We ran DFT-PBEsol on an As_S center in CuIn2PS2 [I-4m2] (10% As substitution) (remark: doubtful) and found that its net spin magnetic moment per cell is 0.332 μB and its largest local magnetic moment (spin contribution) is 0.042 μB.

When BiSb3Se2Te4 [Cm] is calculated with PBE+D4 (remark: doubtful: it includes the strain energy of another functional's geometry), the formation energy from the elements is -0.22 eV atom⁻¹.

In experiments on SiO2 (amorphous), the mean surface energy is 0.259 J/m² (296 K, surface in air, HF solution calorimetry). We ran DFT (LDA) on a (001)-oriented surface of low cristobalite (SiO2) (7.1 Å slab) (remark: doubtful: it includes the strain energy of another functional's geometry) and found that its surface energy per unit area is 2.14 J m-2.

We ran WC on the (100) surface of Zr5CN4 [C2/m] (14.0 Å film) and found that its DOS near EF (about ±0.2 eV) is 0.315 states/eV per atom.

When a neutral As vacancy in CsSr2AsCl2 [P-6m2] (24-atom cell, from the pure elements) is calculated with PW91 (remark: doubtful: it includes the strain energy of another functional's geometry), the energy of formation is 3.34 eV.

We ran DFT-HSE06 on a sheet of 1T-CrTe2 [P-3m1] (1 layer) (remark: doubtful: this k-mesh is coarse for a metal) and found that its work function Φ is 5.94 eV.

We ran DFT-PBE on As substituting for S (site 1 of 5) in Hf3S5Se [P3m1] (1 in 20) (remark: doubtful: it includes the strain energy of another functional's geometry) and found that its substitution energy E_sub is 2.50 eV.

We ran DFT-PBEsol on a slab model of the (11-20) surface of AlN (~11 Å thick, outermost Al replaced by Ga) and found that its E_vac − E_CBM is 3.51 eV.

We ran DFT-PBEsol on a slab model of the (001) surface of Fe (~13 Å thick, outermost Fe replaced by Mo) and found that its DOS near EF (about ±0.2 eV) is 1.030 states/eV per atom, its spin polarisation near the Fermi level is 20.64 % and its largest local magnetic moment (spin contribution) is 2.408 μB.

We ran DFT-PBE on the (100) surface of SrCdSi3 [I4mm] (7.0 Å film) and found that its calculated energy gap is 0.00 eV.

We ran SevenNet-l3i5 (machine-learned potential) on KRbTa2O6 [C2/m] and found that its transverse wave speed cT in a polycrystalline solid is 2.145 km/s and its Debye temperature from elastic wave velocities is 279.4 K.

We ran revPBE+D3(BJ) on a Bi_Se center (site 2 of 2) in γ-GaSe [R3m] (on 1 of 14 sublattice sites) (remark: doubtful: it includes the strain energy of another functional's geometry) and found that its substitution energy E_sub is 2.07 eV.

We ran PBE+D3(BJ) on a sheet of SnHgSeTe [R3m] (1 layer) and found that its cleavage energy Ecl is 0.34 J m-2.

We ran DFT-r2SCAN on Ta substituting for Hf in FeB-type HfSi [Pnma] (1 in 16) and found that its a is 6.845 Å, its lattice constant b is 3.763 Å, its c lattice constant is 5.214 Å, its avg. dopant–NN distance (7 neighbors) is 2.713 Å and its volume change per atom is -0.820 %.

We ran DFT-PBE on LuY2Ni3Sb3 (11-20) [P3m1] (9.0 Å slab) (remark: doubtful: the gap is so narrow that the bands may be crossed or inverted) and found that its calculated direct band gap is 0.094 eV.

When MnFeNi (11-20) [P3m1] (6.1 Å slab) is calculated with DFT-PBEsol (remark: doubtful), the work function Φ is 4.54 eV.

We ran HSE06@PBE on GaAl2P3 (11-20) [P3m1] (9.6 Å slab) and found that its E_vac − E_CBM is 4.39 eV.

When Ni4Mn3Al [Im-3m] is calculated with DFT-PBEsol, the formation energy from the elements is -0.13 eV atom⁻¹.

When WC-type MoP (11-20) (6.4 Å slab) is calculated with DFT-PBE, the work function Φ is 4.56 eV.

When AlCu (001) [C2/m] (4.3 Å slab) is calculated with rVV10, the DOS near EF (about ±0.2 eV) is 0.414 states/eV per atom.

We ran DFT-PBE on Sr4PtAu3As4 [P63/mmc] and found that its formation energy from the elements is -0.96 eV atom⁻¹.

Experimentally, bulk Si (Fd-3m) has a smallest direct gap of 3.4 eV (298 K, at Γ). We ran DFT-HSE06 on Si-I (110) (17.4 Å film with H-terminated surfaces) and found that its calculated direct band gap is 1.508 eV.

We ran DFT-PBEsol on SrPbO3 [Imma] and found that its bulk modulus K is 117 GPa.

When HfZr2N3 [Immm] is calculated with DFT (LDA), the calculated energy gap is 0.00 eV.

When C49-TiSi2 (100) (7.0 Å slab) is calculated with DFT-PBE (remark: doubtful: it includes the strain energy of another functional's geometry), the surface energy per unit area is 1.93 J m-2.

When the (001) surface of gamma-SnF2 [P41212] (8.2 Å film) is calculated with GLLB-SC, the calculated direct band gap is 6.577 eV.

When an Al_Ge center (next to 4 Sn) in SnGe2 [P3m1] (on 1 of 16 sublattice sites) is calculated with DFT-PBE, the substitution energy E_sub is 0.40 eV.

When the (010) surface of SnSiO4 [Cmmm] (9.7 Å film) is calculated with PBE+D3(BJ) (remark: doubtful: it includes the strain energy of another functional's geometry), the surface energy per unit area is 1.53 J m-2.

When a 2D form of Hf2ZrSe6 [C2/m] (1-layer-thick film) is calculated with PBE+D3(BJ), the E_vac − E_CBM is 5.03 eV.

We ran DFT-PBEsol on WGeSi [I4mm] and found that its elastic constant C33 is 456.8 GPa and its elastic constant C44 is 177.8 GPa.

Experiment gives GaPO4 (α-quartz homeotype, P3121) a density of 3.57 g/cm³ (single crystal, 298 K). When GaPO4 [I-4] is calculated with DFT-PBEsol, the density is 3.035 g/cm³, the mean distance to the closest neighbouring atom is 1.590 Å and the Ga–neighbour distance averaged over the 4 closest atoms is 1.827 Å.

We ran DFT-r2SCAN on AuAlTe2 (11-20) [P3m1] (8.8 Å slab) and found that its E_vac − E_CBM is 4.04 eV.